{"compound": "ordered SrTe0.25Se0.75", "space_group": "R-3m, #166", "method": "optPBE-vdW", "formation energy [eV/atom]": -2.1}
{"compound": "HfZrRu2P2", "space_group": "P-4m2", "method": "LDA", "remark": "doubtful: it includes the strain energy of another functional's geometry", "formation energy [eV/atom]": -0.6}
{"compound": "Sn2PbGeSe8", "space_group": "P2/m, #10", "method": "MS0", "remark": "doubtful: it includes the strain energy of another functional's geometry", "formation energy [eV/atom]": -0.1}
{"compound": "RbLiTlSb", "space_group": "R3m, #160", "method": "WC", "formation energy [eV/atom]": -0.4}
{"compound": "Ti6Cd2Cu", "space_group": "Fmmm, #69", "method": "AM05", "remark": "doubtful: it includes the strain energy of another functional's geometry", "formation energy [eV/atom]": -0.1}
{"compound": "ZrRhAs", "space_group": "F-43m, #216", "method": "r2SCAN", "formation energy [eV/atom]": -1.2}
{"compound": "HfTiMnPt", "space_group": "P4mm, #99", "method": "RPA@r2SCAN", "formation energy [eV/atom]": -0.6}
{"compound": "YVO4", "space_group": "I41/amd", "method": "r2SCAN+D3(BJ)", "formation energy [eV/atom]": -3.3}
{"compound": "GePdNi2Si2", "space_group": "P4mm, #99", "method": "PBEsol", "formation energy [eV/atom]": -0.4}
{"compound": "Ti6Ge2Si", "space_group": "P-62m", "method": "MACE-MPA-0 (machine-learned potential)", "formation energy [eV/atom]": -0.7}
{"compound": "MgZrPdAg", "space_group": "F-43m, #216", "method": "r2SCAN", "formation energy [eV/atom]": -0.4}
{"compound": "Y4BiP2Se", "space_group": "P2/m", "method": "r2SCAN", "formation energy [eV/atom]": -1.8}